α-Fe by LDA (remark: doubtful: the pseudopotential, basis or grid may have caused an error) -> electron spin polarization in an energy window around EF 16.49 %, largest local magnetic moment (spin contribution) 2.302 Bohr magnetons [lab value: ordered moment = 2.2 μB (bcc, for Fe, 0 K, neutron diffraction)]
bunsenite (NiO), neutral missing Ni atom, 32-atom host supercell by PBEsol -> electron spin polarization in an energy window around EF -15.42 %